Calculated properties

## LaMgPd (space group P-62m, #189), element: Pd
r2SCAN, initial state alone results
mean initial-state Pd 3d5/2 core-level binding energy: 335.88 eV
largest initial-state Pd 3d5/2 core-level shift between any two sites: 0.18 eV

## LaPd2P2 (space group I4/mmm, #139), element: Pd
r2SCAN, initial state alone results
mean initial-state Pd 3d5/2 core-level binding energy: 335.85 eV
largest initial-state Pd 3d5/2 core-level shift between any two sites: 0.00 eV